r2SCAN gives PdSr (#63) a phonon energy ħω below which 50% of the resistivity ρ(77 K) arises of 8.7 meV.

r2SCAN+U predicts that BaCr₂O₁₄P₄ (#2) has an rms displacement u_rms of P along [100] at T = 298 K of 0.067 Å, a b-axis RMS displacement of P at 298 K of 0.065 Å, a 298 K rms displacement ⟨u_c²⟩^(1/2) of phosphorus atoms of 0.065 Å, an rms displacement u_rms of O along [100] at T = 298 K of 0.088 Å, a b-axis RMS displacement of O at 298 K of 0.086 Å and a 298 K rms displacement ⟨u_c²⟩^(1/2) of oxygen atoms of 0.086 Å.

HSE06 + SOC gives p-type conduction in alpha-HgI₂ (#137) a thermoelectric power (TEP) at 600 K with doping of 1e+18 per cubic centimetre of 552 μV K⁻¹, a thermoelectric power (TEP) at 600 K with doping of 1e+19 per cubic centimetre of 358 μV K⁻¹, a thermoelectric power (TEP) at 600 K with doping of 1e+20 per cubic centimetre of 192 μV K⁻¹ and a thermoelectric power (TEP) at 600 K with doping of 1e+21 per cubic centimetre of 92 μV K⁻¹.

r2SCAN + SOC gives p-type conduction in AlInO₆Te (#163) (remark: The holes are so heavy that they may hop rather than move in bands, which the calculation assumes) a thermoelectric power (TEP) at 300 K with doping of 1e+18 per cubic centimetre of 845 μV K⁻¹, a thermoelectric power (TEP) at 300 K with doping of 1e+19 per cubic centimetre of 646 μV K⁻¹, a thermoelectric power (TEP) at 300 K with doping of 1e+20 per cubic centimetre of 448 μV K⁻¹ and a thermoelectric power (TEP) at 300 K with doping of 1e+21 per cubic centimetre of 252 μV K⁻¹.

r2SCAN gives BeMgO₄Zn₂ (#121) an average on-site force constant of Mg of 209 N/m, an average on-site force constant of Zn of 193 N/m, an average on-site force constant of Be of 215 N/m and an average on-site force constant of O of 233 N/m.

HSE06 + SOC predicts that holes in LaAg2BiO2Se2 (P4mm) has a thermoelectric power (TEP) at 900 K with doping of 1e+18 per cubic centimetre of 237 μV K⁻¹, a thermoelectric power (TEP) at 900 K with doping of 1e+19 per cubic centimetre of 559 μV K⁻¹, a thermoelectric power (TEP) at 900 K with doping of 1e+20 per cubic centimetre of 372 μV K⁻¹ and a thermoelectric power (TEP) at 900 K with doping of 1e+21 per cubic centimetre of 177 μV K⁻¹.

PBEsol on HSE06 bands gives n-type carriers in chalcopyrite AgAlSe₂ (#122) a drift mobility μa along a at T = 300 K of 570 cm2/V·s and a carrier drift mobility in the c direction at 300 K of 640 cm2/V·s.

r2SCAN+U gives AsNiO₆Sb (#163) (300 K) a median heat-carrier MFP of 64 nm, a median heat-carrier speed of 3.6 km/s and a median lifetime of the phonons responsible for heat conduction of 14 ps.

r2SCAN predicts that TaTeO5 (P1) (remark: signs depend on the cell's orientation) has a piezoelectric coefficient d11 of -0.9 pC/N, a piezoelectric coefficient d12 of -0.7 pC/N, a piezoelectric coefficient d13 of -3.2 pC/N, a piezoelectric coefficient d14 of 2.9 pC/N, a piezoelectric coefficient d15 of 3.7 pC/N and a piezoelectric coefficient d16 of -5.3 pC/N.

r2SCAN + SOC predicts that p-type conduction in defect chalcopyrite Al₂HgTe₄ has a thermoelectric power (TEP) at 300 K with doping of 1e+18 per cubic centimetre of 403 μV K⁻¹, a thermoelectric power (TEP) at 300 K with doping of 1e+19 per cubic centimetre of 230 μV K⁻¹, a thermoelectric power (TEP) at 300 K with doping of 1e+20 per cubic centimetre of 128 μV K⁻¹ and a thermoelectric power (TEP) at 300 K with doping of 1e+21 per cubic centimetre of 51 μV K⁻¹.

r2SCAN predicts that CaGa₂O₄ (#33) has a largest thickness-shear coupling k² of 5.8 %, a maximum e31,f of a clamped film of 0.38 C/m² and a maximum piezoelectric energy-harvesting figure of merit (FOM) of 1.4 GPa.

r2SCAN+U gives CaMnTi2O6 (P42mc) (at 600 K) a κ_lat (a axis) of 2.7 W m⁻¹ K⁻¹, a b-axis lattice thermal conductivity of 2.7 W m⁻¹ K⁻¹ and a lattice thermal conductivity κl in the c direction of 2.2 W m⁻¹ K⁻¹.

HSE06 + SOC gives p-type conduction in perovskite H₃LiNi a thermoelectric power (TEP) at 600 K with doping of 1e+18 per cubic centimetre of -3 μV K⁻¹, a thermoelectric power (TEP) at 600 K with doping of 1e+19 per cubic centimetre of -3 μV K⁻¹, a thermoelectric power (TEP) at 600 K with doping of 1e+20 per cubic centimetre of -3 μV K⁻¹ and a thermoelectric power (TEP) at 600 K with doping of 1e+21 per cubic centimetre of -3 μV K⁻¹.

r2SCAN predicts that Pr(HCO₂)₃ (#160) has a per-axis rms displacement of Pr atoms from equilibrium at 0 K of 0.033 Å, a per-axis rms displacement of H atoms from equilibrium at 0 K of 0.151 Å, a per-axis rms displacement of C atoms from equilibrium at 0 K of 0.064 Å and a per-axis rms displacement of O atoms from equilibrium at 0 K of 0.067 Å.

r2SCAN predicts that MgBeO2 (Pna21) has an atomic volume of 9.0 Å3/atom.

r2SCAN gives β-HfMo₂O₈ a static dielectric constant of 12.7.

HSE06 + SOC gives Br₁₂CoSc₇ (#148) (remark: The electrons are so heavy that they may hop rather than move in bands, which the calculation assumes) an electrical conductivity per relaxation time σ/τ of the undoped material at 300 K of 3.4e-05 ×10¹⁸ per Ω m s, an electrical conductivity per relaxation time σ/τ of the undoped material at 600 K of 0.025 ×10¹⁸ per Ω m s and an electrical conductivity per relaxation time σ/τ of the undoped material at 900 K of 0.22 ×10¹⁸ per Ω m s.

r2SCAN gives orthorhombic ε-Ga₂O₃ (300 K) a 3rd-order/2nd-order force ratio in percent for thermal displacements with classical statistics of 14, a percent 4-phonon contribution to τ⁻¹ of heat-carrying phonons of 21 and a tunnelling contribution as a percentage of thermal conductivity of 28.

r2SCAN gives Al₄Ca₂CoGe₂ (#139) an ωp of 3.0 eV, a Fermi velocity vF (rms) of 0.52 ×10⁶ m/s, an Allen–Dynes logarithmically averaged phonon energy of 24 meV, a root-mean-square phonon energy ħω_2 weighted by electron–phonon coupling of 29 meV, a λ⟨ω²⟩ of 220 meV² and a phonon energy ħω where cumulative λ(ω) reaches λ/2 of 26 meV.

HSE06 + SOC predicts that holes in alpha-SnSe (Pnma) has a thermoelectric power (TEP) at 600 K with doping of 1e+18 per cubic centimetre of 586 μV K⁻¹, a thermoelectric power (TEP) at 600 K with doping of 1e+19 per cubic centimetre of 389 μV K⁻¹, a thermoelectric power (TEP) at 600 K with doping of 1e+20 per cubic centimetre of 204 μV K⁻¹ and a thermoelectric power (TEP) at 600 K with doping of 1e+21 per cubic centimetre of 62 μV K⁻¹.

r2SCAN+U and HSE06 gives NaV(SO4)2 (C2/m) a static dielectric constant of 7.4.

r2SCAN gives InLa₃MnS₇ (#173) a dω_max/dP of 7.5 cm-1/GPa, a Grüneisen constant of the highest-frequency vibration of 1.11, a minimum mode Grüneisen parameter γ_min (ω ≥ 50 cm-1) of -0.4 and a bulk modulus of 53 GPa.

r2SCAN predicts that CaO₄Y (#8) has a total magnetic moment per atom of 0.00 μB per atom.

r2SCAN + SOC predicts that Pt5TlAs (P4/mmm) (remark: The undoped crystal's own electrons and holes change the coefficient by 10 μV/K or more up to 10²⁰ per cm³ at 300 K, up to 10²¹ at 600 K and up to 10²¹ at 900 K, and the second set's often at heavier doping and lower temperature too. Those values, of which some even have their sign reversed, hang on the overlap, and on giving electrons and holes the same relaxation time. r2SCAN can close a real gap. HSE06 gives these bands no gap) has a thermopower of the undoped material at 300 K assuming DOS-proportional scattering of 0 μV K⁻¹, a thermopower of the undoped material at 600 K assuming DOS-proportional scattering of 5 μV K⁻¹ and a thermopower of the undoped material at 900 K assuming DOS-proportional scattering of 6 μV K⁻¹.